gaseous SnCl(NH2)3⁺, doublet, cation of: triamidochlorotin / ωB97X-D3(BJ) / maximum N-Sn-N angle 124 °